First-principles data

bare Rh(111), surface Rh atom (bonded to 9 Rh, and to S of the adsorbate; 0.1 Å above the adsorbate-free surface's top heavy atom; one of 2 alike) beside reacted EtSH (split into C2H5S (on Rh) and H (on Rh)), coverage 1.01 per nm²; RPBE ΔSCF on r2SCAN+rVV10 geometries (remark: its lab check passed, but had no case like this; other products may be lower); Rh 3d5/2 core-level binding energy (CLBE, Fermi-level reference, aligned to one measured peak): 307.03 eV; Rh 3d5/2 CLS relative to the substrate component: -0.19 eV